DFT-PBEsol predicts that random substitution of molybdenum by chlorine in cubic Mo (molybdenum) [No. 229] (6.0 for every 100 atomic sites of the perfect crystal) has a typical d<sub>NN</sub>(Cl–Cl) of 3.21 angstrom, a typical shortest Cl–Mo distance for each Cl atom of 2.41 angstrom and a typical d<sub>NN</sub>(Mo–Mo) of 2.66 angstrom.